First-principles data

## ScInAl (P-6m2), neutral Al vacancy, 36-atom cell
r2SCAN results
remark: doubtful
average displacement of first-nearest-neighbor atoms away from the defect site: -0.278 Å